Calculated properties

When the (100) surface of TaNi2Al5 in I4/mmm (5.9 Å film) is calculated with DFT-PBEsol, the surface energy σ is 1.93 J/m^2.